HfZr2WF12 [R-3m], +1.5% uniaxial strain parallel to [1-100]; PET-OMat-S (machine-learned potential); cell volume per atom: 18.7 Å3/atom